First-principles data

r2SCAN+rVV10 gives the reaction HfCp(NMe2)3 → Hf(C5H5)(NMe2)2* + NMe2* (HfCp(NMe2)3 = (cyclopentadienyl)tris(dimethylamido)hafnium) at a full inhibitor layer of pyrrole (bound by pyrrole → C4H4N* + ½ H2; 4.7 per nm²), less one molecule per cell, on W(110) (clean surface) (1.48 nm² cell) (remark: not checked against measurements; from a constrained structure, not a true saddle; the inhibitors move aside, over an unknown barrier) a TS energy relative to separated reactants of 1.67 eV, an activation energy from the adsorbed state of 2.86 eV and a change in transition-state energy due to the inhibitor (inhibited − uninhibited, most favorable site on each) of 4.64 eV. rev-vdW-DF2//r2SCAN+rVV10 gives the reaction [C4H10O3P]* + Ru(tmm)(CO)3 → [C4H10O3P]Ru(tmm)(CO)2* + CO (Ru(tmm)(CO)3 = tricarbonyl(trimethylenemethane)ruthenium) at a full inhibitor layer of butylphosphonic acid (bound by BuPO3H2 + OH* → PC4H10O3* + H2O; 5.4 per nm²), less one molecule per cell, on a-Al$_{2}$O$_{3}$ with a surface OH coverage of 7.2 per nm² (1.11 nm² cell) (remark: not checked against measurements; one patch of a glass that a learned potential made; the reference layer relaxed to a lower form; the slab has a lower form) a TS energy relative to separated reactants of 1.20 eV, an activation energy from the adsorbed state of 1.73 eV, a reaction energy from the separated reactants to the adsorbed products of 1.06 eV and a reaction energy between isolated reactants and isolated products of 1.33 eV. rev-vdW-DF2//r2SCAN+rVV10 gives the reaction [C4H12NSi]* + Ru(C6H6)(chd) → [C4H12NSi]Ru(C6H6)* + chd (Ru(C6H6)(chd) = (benzene)(1,3-cyclohexadiene)ruthenium) at a full inhibitor layer of bis(dimethylamino)dimethylsilane (bound by SiMe2(NMe2)2 + H* → SiC4H12N* + C2H7N; 0.7 per nm²) on methylated amorphous SiO$_{2}$ as a model for SiOCH, with 2.8 Si–CH$_{3}$ nm⁻² and 1.4 OH nm⁻² (1.45 nm² cell) (remark: not checked against measurements; from a constrained structure, not a true saddle; one patch of a glass that a learned potential made; the products lie above the transition state; the slab may have a lower form) a TS energy relative to separated reactants of 1.74 eV. r2SCAN+rVV10 predicts that the reaction N-H* + Ru(tmm)(CO)3 → N-Ru(CO)3(tmm·H)* (Ru(tmm)(CO)3 = tricarbonyl(trimethylenemethane)ruthenium) at a full inhibitor layer of benzenethiol (bound by PhSH + NH2* → C6H5S* + NH3; 3.4 per nm²) on a-Si$_{3}$N$_{4}$ with 4.3 NH$_{2}$/nm² and 4.3 NH/nm² (1.16 nm² cell) (remark: not checked against measurements; from a constrained structure, not a true saddle; its edge-sharing tetrahedra may be unusually reactive; one patch of a glass that a learned potential made; the slab has a lower form) has a TS energy relative to separated reactants of 3.45 eV, an activation energy from the adsorbed state of 3.95 eV and a change in transition-state energy due to the inhibitor (inhibited − uninhibited, most favorable site on each) of 3.07 eV. rev-vdW-DF2//r2SCAN+rVV10 predicts that the reaction [CHO2]* + Ru(tmm)(CO)3 → [CHO2]Ru(tmm)(CO)2* + CO (Ru(tmm)(CO)3 = tricarbonyl(trimethylenemethane)ruthenium) at a full inhibitor layer of HCOOH (bound by HCOOH → CHO2* + ½ H2; 7.6 per nm²), less one molecule per cell, on Ru(0001) (clean surface) (1.57 nm² cell) (remark: not checked against measurements; from a constrained structure, not a true saddle) has a TS energy relative to separated reactants of 2.10 eV and an activation energy from the adsorbed state of 2.64 eV. rev-vdW-DF2//r2SCAN+rVV10 gives the reaction O-H* + Ru(tmm)(CO)3 → O-Ru(CO)3(tmm·H)* (Ru(tmm)(CO)3 = tricarbonyl(trimethylenemethane)ruthenium) at a full inhibitor layer of trimethoxy(propyl)silane (bound by Si(nPr)(OMe)3 + H* → SiC5H13O2* + CH4O; 1.8 per nm²), less one molecule per cell, on TiN(111), with a full layer of O in the places of the next N, and H on one O in three (1.62 nm² cell) (remark: not checked against measurements; from a constrained structure, not a true saddle) a TS energy relative to separated reactants of -0.22 eV, an activation energy from the adsorbed state of 0.46 eV and a change in transition-state energy due to the inhibitor (inhibited − uninhibited, most favorable site on each) of -1.15 eV. PBE0-D3(BJ) on r2SCAN+rVV10 geometries gives the reaction Si-O + H2O → Si-OH + H-O of one molecule with one Si-O bond in B- and P-doped silica glass with B:P:Si = 3:2:14 (simulated as Si$_{28}$B$_{6}$P$_{4}$O$_{75}$) (at one 1.62 Å bond picked as typical, with the attacked Si bonded to 4 O, and the leaving O to 2 Si at an angle of 143° to the bond) (remark: barely checked against measurements; the glass is a bond-switching model; probably about 0.2 eV too low, to judge by coupled cluster on molecules) an E$_{TS}$ (vs. free gas + empty glass) of 1.38 eV and an E$_{TS}$ − E(lowest state of the molecule beside the bond) of 1.60 eV. r2SCAN+rVV10 predicts that the reaction [C2H5O]* + Ru(EtCp)2 → EtCp* + [C2H5O]Ru(EtCp) (Ru(EtCp)2 = bis(ethylcyclopentadienyl)ruthenium) at a full inhibitor layer of ethanol (bound by EtOH → C2H5O* + ½ H2; 4.7 per nm²) on Cu(111) (clean surface) (1.48 nm² cell) (remark: not checked against measurements; from a constrained structure, not a true saddle) has a TS energy relative to separated reactants of 1.94 eV and an activation energy from the adsorbed state of 2.52 eV. ωB97M-V//r2SCAN+rVV10 gives the reaction [C4H9S]* + Hf(MeCp)2Me2 → Me* + [C4H9S]Hf(MeCp)2Me (Hf(MeCp)2Me2 = dimethylbis(methylcyclopentadienyl)hafnium) at a full inhibitor layer of butanethiol (bound by BuSH + OH* → C4H9S* + H2O; 3.3 per nm²) on a-HfO$_{2}$ with a surface OH coverage of 6.7 per nm² (1.19 nm² cell) (remark: not checked against measurements; an unconfirmed saddle; one patch of a glass that a learned potential made) a TS energy relative to separated reactants of 0.28 eV and an activation energy from the adsorbed state of 1.24 eV. r2SCAN+rVV10 predicts that the reaction Ru(tmm)(CO)3 → Ru(tmm)(CO)2* + CO (Ru(tmm)(CO)3 = tricarbonyl(trimethylenemethane)ruthenium) at a full inhibitor layer of butylphosphonic acid (bound by BuPO3H2 + OH* → PC4H10O3* + H2O; 3.4 per nm²) on a-TiO$_{2}$ with a surface OH coverage of 4.1 per nm² (1.46 nm² cell) (remark: not checked against measurements; one patch of a glass that a learned potential made) has a TS energy relative to separated reactants of 1.79 eV, an activation energy from the adsorbed state of 2.52 eV, a change in transition-state energy due to the inhibitor (inhibited − uninhibited, most favorable site on each) of 0.81 eV, a reaction energy from the separated reactants to the adsorbed products of 1.23 eV and a reaction energy between isolated reactants and isolated products of 1.39 eV. optB88-vdW//r2SCAN+rVV10 gives the reaction HfCl4 → HfCl3* + Cl* at a full inhibitor layer of butylphosphonic acid (bound by BuPO3H2 → PC4H10O3* + ½ H2; 5.9 per nm²), less one molecule per cell, on Mo(110) (clean surface) (1.54 nm² cell) (remark: not checked against measurements; a lower path may exist; an unconfirmed saddle; the reference layer relaxed to a lower form; the top may be a constrained point on the way into the layer) a TS energy relative to separated reactants of 1.38 eV, an activation energy from the adsorbed state of 1.91 eV and a change in transition-state energy due to the inhibitor (inhibited − uninhibited, most favorable site on each) of 4.14 eV. r2SCAN on r2SCAN+rVV10 geometries gives the reaction Ta-O + H2 → Ta-H + H-O of one molecule with one Ta-O bond in a-Ta$_{2}$O$_{5}$ (at one 2.02 Å bond picked as typical, with the attacked Ta bonded to 6 O, and the leaving O to 2 Ta at an angle of 167° to the bond) (remark: barely checked against measurements; a learned potential made the glass; probably about 0.2 eV too low, to judge by coupled cluster on molecules; the search is unsure in glasses with a metal; reducing the cations instead may be far more favourable; the attacked bond doesn't fully break; a higher saddle may lie on the way) an E$_{TS}$ (vs. free gas + empty glass) of 2.46 eV and an E$_{TS}$ − E(lowest state of the molecule beside the bond) of 2.39 eV.